Simulation summary

At the HSE06 hybrid DFT level, In on Al's site in α-Al2O3 (R-3c) (charge +1, spin 1/2, about C1 symmetry, nucleus: Al with 6 O at 1.85 to 1.97 Å, 3.33 Å from the atom with the most spin) (remark: the sign means little, as η is near 1) shows an aluminum-27 nuclear quadrupole coupling eQV_zz/h of -2.26 MHz and a nuclear quadrupole coupling asymmetry η of 0.98.